{"formula": "KGaS2", "sg": "C2/c", "xc": "r²SCAN with spin–orbit coupling", "spin-splitting energy ΔE (VB) [meV]": 0.00, "valence-band linear Rashba/Dresselhaus spin-splitting coefficient [eV Å]": 0.00, "spin splitting of the conduction band [meV]": 0.00, "conduction-band spin-splitting coefficient α [eV Å]": 0.00}